* Si(100)-(2×1), with one H on each dimer atom, one impact of a neutral 25 eV Ne atom, incident along the normal, on a line that passes 1.92 Å from Si 1.2 Å below the top and 0.14 Å from Si 2.5 Å below the top, slab at 0 K, depths below the host's highest atom, negative above it: r2SCAN molecular dynamics (remark: one trajectory, not a mean) kinetic energy of the substrate at t = 0.8 fs 0.00 eV, kinetic energy of the substrate at t = 5 fs 0.00 eV, kinetic energy of the substrate at t = 9.2 fs 0.00 eV, kinetic energy of the substrate at t = 13.5 fs 0.00 eV, kinetic energy of the substrate at t = 17.8 fs 0.03 eV, kinetic energy of the substrate at t = 22.4 fs 0.38 eV